{"formula": "B1 Ga1 N1 Sb1", "sg": "No. 156", "xc": "LDA", "DOS within ~0.2 eV of EF [states/eV per atom]": 0.128}
{"formula": "As1 Ga3 In1 Sb3", "sg": "No. 160", "xc": "PBEsol", "DOS within ~0.2 eV of EF [states/eV per atom]": 0.062, "polycrystalline shear modulus in the Voigt-Reuss-Hill approximation [GPa]": 27.07, "aggregate Young's modulus Y (VRH) [GPa]": 69.06, "elastic stiffness coefficient c11 [GPa]": 88.91, "elastic stiffness coefficient c12 [GPa]": 33.99, "elastic stiffness coefficient c13 [GPa]": 27.90}
{"formula": "N1 Sn1 Sr1", "sg": "No. 129", "xc": "r2SCAN+rVV10", "DOS within ~0.2 eV of EF [states/eV per atom]": 0.181}
{"formula": "Lu2Zn2Al4SiGe", "sg": "Amm2", "case": "on the lattice of La2Zn2Al4SiGe", "xc": "PBEsol+SOC", "DOS within ~0.2 eV of EF [states/eV per atom]": 0.530}
{"formula": "Co2 Ga1 V1", "sg": "No. 123", "xc": "r2SCAN+SOC", "DOS within ~0.2 eV of EF [states/eV per atom]": 0.605, "maximum site-projected spin moment [μ_B]": 0.972, "max. abs. orbital moment on a single atom [μ_B]": 0.015}
{"formula": "Ag1 Co1 P1", "sg": "No. 216", "xc": "r²SCAN", "DOS within ~0.2 eV of EF [states/eV per atom]": 0.459, "average Fermi velocity [10⁵ m/s]": 6.062, "near-EF spin polarization [%]": -6.32, "maximum site-projected spin moment [μ_B]": 1.660}
{"formula": "L12 Ag3Mg", "sg": "Pm-3m", "xc": "r²SCAN", "DOS within ~0.2 eV of EF [states/eV per atom]": 0.276}
{"formula": "Ga3 Ge4 Zn1", "sg": "No. 44", "xc": "LDA", "DOS within ~0.2 eV of EF [states/eV per atom]": 0.383}
{"formula": "AuPd4", "sg": "I4/mmm", "xc": "HSE06", "DOS within ~0.2 eV of EF [states/eV per atom]": 0.819}
{"formula": "VNi2Zn", "sg": "P4/mmm", "case": "on the lattice of VRu2Zn", "xc": "r²SCAN", "DOS within ~0.2 eV of EF [states/eV per atom]": 0.724, "average Fermi velocity [10⁵ m/s]": 2.652, "near-EF spin polarization [%]": 2.62, "maximum site-projected spin moment [μ_B]": 1.450, "directionally averaged bare plasma frequency [eV]": 3.587, "intraband plasma frequency ωp (E ∥ ab) [eV]": 3.741}
{"formula": "Cs1 S2 V1", "sg": "No. 15", "case": "constrained to the CsVSe2 lattice", "xc": "PBEsol+SOC", "DOS within ~0.2 eV of EF [states/eV per atom]": 0.669, "maximum site-projected spin moment [μ_B]": 0.696, "max. abs. orbital moment on a single atom [μ_B]": 0.005}
{"formula": "Mg1 Pd4 Y1", "sg": "No. 216", "xc": "mBEEF", "DOS within ~0.2 eV of EF [states/eV per atom]": 0.394}
{"formula": "Nb2AlC", "sg": "R-3m", "xc": "r²SCAN", "DOS within ~0.2 eV of EF [states/eV per atom]": 0.562, "average Fermi velocity [10⁵ m/s]": 4.210}
{"formula": "Cu1 Ga1 Ir1 Pd1", "sg": "No. 216", "xc": "rSCAN", "DOS within ~0.2 eV of EF [states/eV per atom]": 0.335, "average Fermi velocity [10⁵ m/s]": 5.918}
{"formula": "Au1 Cu1 Sn1", "sg": "No. 139", "xc": "r²SCAN", "DOS within ~0.2 eV of EF [states/eV per atom]": 0.283}
{"formula": "In1 Pd3", "sg": "No. 221", "xc": "LDA", "DOS within ~0.2 eV of EF [states/eV per atom]": 0.852, "average Fermi velocity [10⁵ m/s]": 3.410}
{"formula": "Ca2Rh3As", "sg": "R-3m", "xc": "mBEEF", "DOS within ~0.2 eV of EF [states/eV per atom]": 0.476}
{"formula": "Pb1 Si1 Sn2", "sg": "No. 5", "xc": "rev-vdW-DF2", "DOS within ~0.2 eV of EF [states/eV per atom]": 0.109}
{"formula": "Cr1 Ir1 Ta2", "sg": "No. 123", "case": "-3.6% equibiaxial strain in (001)", "xc": "BLYP", "DOS within ~0.2 eV of EF [states/eV per atom]": 0.698, "average Fermi velocity [10⁵ m/s]": 3.370, "strain energy [meV/atom]": 28.16, "average in-plane normal stress (+ tensile, − compressive) [GPa]": -8.833}
{"formula": "C1 Ge3", "sg": "No. 166", "case": "+1.6% equibiaxial strain in (0001)", "xc": "AM05", "DOS within ~0.2 eV of EF [states/eV per atom]": 0.068}
{"formula": "Co3In2Ge2", "sg": "Immm", "xc": "r2SCAN+rVV10", "DOS within ~0.2 eV of EF [states/eV per atom]": 0.537}
{"formula": "AlB2-type ScZn2", "xc": "LDA", "DOS within ~0.2 eV of EF [states/eV per atom]": 0.704, "average Fermi velocity [10⁵ m/s]": 4.618}
{"formula": "NbRh2Al", "sg": "P4/mmm", "xc": "WC+SOC", "DOS within ~0.2 eV of EF [states/eV per atom]": 0.549, "average Fermi velocity [10⁵ m/s]": 5.615}
{"formula": "Ca2 Pd2 Si1", "sg": "No. 71", "xc": "HSE06", "remark": "doubtful", "DOS within ~0.2 eV of EF [states/eV per atom]": 0.326}